Simulation summary

the aqueous cleavage of the Si-N bond of Si(NH2)(OH)2-NH2 (a cluster model of silicon nitride) by OH⁻ with N(CH3)4⁺ (3 further explicit waters, etchant at 1 mol/L, its parts already together, associative path) was studied in r²SCAN-D4/SMD//B3LYP-D4 (remark: this method missed its lab check; ωB97M-V's Si-N barriers are far below those from measured etch rates), where its free energy of activation ΔG_act (25 °C, max. rise from reactants or any prior minimum) equals 59.3 kJ mol⁻¹ and its decadic logarithm of the Eyring–Polanyi rate per bond in s⁻¹ at 25 °C with the pre-formed etchant complex at 1 mol dm⁻³ equals 2.4. Within ωB97M-V/C-PCM//B3LYP-D4, Si–Si backbond cleavage by aqueous HF₂⁻ at SiH-Si in the H-terminated Si9 dimer cluster model of Si(100) (extra explicit waters: 3, etchant: 1 M, mechanism: associative) (remark: this method missed its lab check) is found to have a free energy of activation ΔG_act (25 °C, max. rise from reactants or any prior minimum) of 108.3 kJ mol⁻¹ and a decadic logarithm of the Eyring–Polanyi rate per bond in s⁻¹ at 25 °C with etchant at 1 mol dm⁻³ of -6.2. Within ωB97M-V/SMD//B3LYP-D4, the splitting of Ge(OH)₃-SiH₃ (model cluster for SiGe) at its Ge–Si bond by the HF₂⁻ anion together with the NH₄⁺ cation in aqueous medium (3 more H2O in the explicit shell, preassociated etchant at 1 mol/L, a further (second) alternative to the lowest route, associative) (remark: this method missed its lab check; a structure keeps a stray imaginary mode; ωB97M-V's barriers for Ge and SiGe are far above those from measured etch rates) is found to have a free energy of activation ΔG_act (25 °C, max. rise from reactants or any prior minimum) of 167.0 kJ mol⁻¹. the breaking of the silicon–silicon bond in SiH₃-SiH₃ (a molecular model of silicon) by the OH⁻ ion in water (extra explicit waters: 6, etchant: 1 M, mechanism: associative) was studied in ωB97M-V/C-PCM//B3LYP-D4 (remark: this method missed its lab check), where its free energy of activation ΔG_act (25 °C, max. rise from reactants or any prior minimum) equals 46.8 kJ mol⁻¹ and its decadic logarithm of the Eyring–Polanyi rate per bond in s⁻¹ at 25 °C with etchant at 1 mol dm⁻³ equals 4.6. the breaking of the In-N bond in a cluster model of InN, InF₂(H₂O)-NHIn(OH)₂(H₂O), on reaction with HF₂⁻ in the aqueous phase (explicit solvation by 3 extra H2O, etchant conc. 1 M, alternate mechanism to the lowest found, via initial addition of the new ligand to the metal) was studied in LC-ωPBE-D3(BJ)/SMD//B3LYP-D4 (remark: this method missed its lab check; the metal has fewer neighbors than in many solids, so may react far more easily than its film; the metal may hold too few waters; ωB97M-V's barriers on metals are below measured ones; forms with a further bridge, which can be much lower, were left out), where its free energy of activation ΔG_act (25 °C, max. rise from reactants or any prior minimum) equals 76.9 kJ mol⁻¹. Within r²SCAN-D4/SMD//B3LYP-D4, the cleavage of the Si–O bond in the Al silicate model cluster SiF₃-OAl(OH)₂(H₂O) by aqueous HF in the presence of H₃O⁺ (associative mechanism, 3 additional explicit waters, preformed etchant complex at 1 mol/L) (remark: this method missed its lab check; the metal has fewer neighbors than in many solids, so may react far more easily than its film; the metal may hold too few waters; forms with a further bridge, which can be much lower, were left out) is found to have a free energy of activation ΔG_act (25 °C, max. rise from reactants or any prior minimum) of 50.2 kJ mol⁻¹ and a decadic logarithm of the Eyring–Polanyi rate per bond in s⁻¹ at 25 °C with the pre-formed etchant complex at 1 mol dm⁻³ of 4.0. the aqueous cleavage of the In-As bond of In(OH)2(H2O)-AsH2 (a cluster model of InAs) by HF (6 further explicit waters, etchant at 1 mol/L, a path on which the metal first binds the new group) was studied in ωB97M-V/SMD//B3LYP-D4 (remark: this method missed its lab check; the metal has fewer neighbors than in many solids, so may react far more easily than its film; the metal may hold too few waters; ωB97M-V's barriers on metals are below measured ones), where its Gibbs energy of activation at 25 °C taken as the largest increase from the reactants or any preceding minimum on or off the reaction path equals 92.3 kJ mol⁻¹ and its decadic logarithm of the Eyring–Polanyi rate per bond in s⁻¹ at 25 °C with etchant at 1 mol dm⁻³ equals -3.4. the breaking of the Si-O bond in a cluster model of SiO₂, SiF₃-OSi(OH)₃, on reaction with HF₂⁻ in the aqueous phase (no additional explicit H2O molecules, 1 mol/L etchant, associative route) was studied in ωB97M-V/C-PCM//B3LYP-D4 (remark: this method missed its lab check; with so few waters the barrier may be far off), where its free energy of activation ΔG_act (25 °C, max. rise from reactants or any prior minimum) equals 59.7 kJ mol⁻¹ and its decadic logarithm of the Eyring–Polanyi rate per bond in s⁻¹ at 25 °C with etchant at 1 mol dm⁻³ equals 2.3. the aqueous-phase hydrolysis of the Ge-O linkage by water in the Ge(SiH₃)₃-OH cluster representing SiGe (microsolvated by 3 additional waters, in pure water, direct adduct-free channel) was studied in ωB97M-V/C-PCM//B3LYP-D4 (remark: this method missed its lab check), where its free energy of activation ΔG_act (25 °C, max. rise from reactants or any prior minimum) equals 109.0 kJ mol⁻¹ and its per-bond log10 TST rate (rate in s⁻¹) in water alone at T = 25 °C equals -6.3. Within ωB97M-V/SMD//B3LYP-D4, the aqueous Si(OH)₂F-OSiH₃ + HF reaction (Si–O cleavage, SiO₂ cluster model) (extra explicit waters: 4, etchant: 1 M, mechanism: associative) (remark: this method missed its lab check) is found to have a free energy of activation ΔG_act (25 °C, max. rise from reactants or any prior minimum) of 38.6 kJ mol⁻¹, a decadic logarithm of the Eyring–Polanyi rate per bond in s⁻¹ at 25 °C with etchant at 1 mol dm⁻³ of 6.0 and a log k2 (Eyring, per bond, k2 in M⁻¹ s⁻¹, 25 °C, infinite dilution) of 6.0. Within PBE0-D3(BJ)/SMD//B3LYP-D4, the cleavage of the Si–Si bond in the Si cluster model SiF₃-SiH₂OH by HF in water (extra explicit waters: 3, etchant: 1 M, mechanism: associative) (remark: this method missed its lab check) is found to have a Gibbs energy of activation at 25 °C taken as the largest increase from the reactants or any preceding minimum on or off the reaction path of 99.8 kJ mol⁻¹ and a decadic logarithm of the Eyring–Polanyi rate per bond in s⁻¹ at 25 °C with etchant at 1 mol dm⁻³ of -4.7. Within PBE0-D3(BJ)/SMD//B3LYP-D4, the aqueous Si(OH)F₂-OSiH₃ + HF reaction (Si–O cleavage, SiO₂ cluster model) (extra explicit waters: 4, etchant: 1 M, mechanism: associative) (remark: this method missed its lab check) is found to have a free energy of activation ΔG_act (25 °C, max. rise from reactants or any prior minimum) of 41.6 kJ mol⁻¹ and a decadic logarithm of the Eyring–Polanyi rate per bond in s⁻¹ at 25 °C with etchant at 1 mol dm⁻³ of 5.5. the cleavage of the Si–O bond in the Sn silicate model cluster Si(OH)₃-OSn(OH)₃ by aqueous H₃PO₄ (extra explicit waters: 3, etchant: 1 M, mechanism: associative) was studied in ωB97M-V/C-PCM//B3LYP-D4 (remark: this method missed its lab check; the metal has fewer neighbors than in many solids, so may react far more easily than its film; the metal may hold too few waters; forms with a further bridge, which can be much lower, were left out), where its free energy of activation ΔG_act (25 °C, max. rise from reactants or any prior minimum) equals 62.2 kJ mol⁻¹ and its decadic logarithm of the Eyring–Polanyi rate per bond in s⁻¹ at 25 °C with etchant at 1 mol dm⁻³ equals 1.9. the aqueous cleavage of the Ti-N bond of Ti(OH)3-NH2 (a cluster model of the oxidised surface of a nitride of Ti) by HF with H3O⁺ (3 further explicit waters, etchant at 1 mol/L, its parts already together, an alternative to the lowest path found, a path on which the metal first binds the new group) was studied in ωB97M-V/C-PCM//B3LYP-D4 (remark: this method missed its lab check; the metal has fewer neighbors than in many solids, so may react far more easily than its film; the metal may hold too few waters; ωB97M-V's barriers on metals are below measured ones), where its free energy of activation ΔG_act (25 °C, max. rise from reactants or any prior minimum) equals 45.1 kJ mol⁻¹. the Si-O bond-breaking step for hydridosilsesquioxane (cluster model SiH₃-OSiH₃) reacting with OH⁻ in water (extra explicit waters: 3, etchant: 1 M, mechanism: associative) was studied in ωB97M-V/SMD//B3LYP-D4 (remark: this method missed its lab check), where its free energy of activation ΔG_act (25 °C, max. rise from reactants or any prior minimum) equals 32.0 kJ mol⁻¹, its decadic logarithm of the Eyring–Polanyi rate per bond in s⁻¹ at 25 °C with etchant at 1 mol dm⁻³ equals 7.2 and its log k2 (Eyring, per bond, k2 in M⁻¹ s⁻¹, 25 °C, infinite dilution) equals 7.2. Within ωB97M-V/SMD//B3LYP-D4, the reaction in which H₂O₂ oxidizes the Si-Si bond of the silicon model cluster SiH(SiH₃)₂-SiH₃ in water (6 additional H2O treated explicitly, etchant at 1 mol dm⁻³, oxidation in one elementary step as an alternative to the lowest route found) (remark: this method missed its lab check) is found to have a free energy of activation ΔG_act (25 °C, max. rise from reactants or any prior minimum) of 127.3 kJ mol⁻¹.